crystal & symmetry & theory & elastic constant C13 [GPa] & elastic constant C33 [GPa] & elastic constant C44 [GPa] & Drude plasma energy (mean over directions) [eV] & Drude plasma energy (in the basal plane) [eV] & Drude plasma energy (along c) [eV] \\
\hline
PtAlCu$_2$ & I$\bar{4}$m2 & PBEsol & 169.4 & 234.2 & 79.21 & 6.892 & 6.052 & 8.322 \\